Computed values

compound; method; grain boundary energy (GBE) [J m⁻²]; E_seg [eV per solute]
Pt Σ5(210) boundary decorated with two Bi atoms; PBE; -0.158; -1.20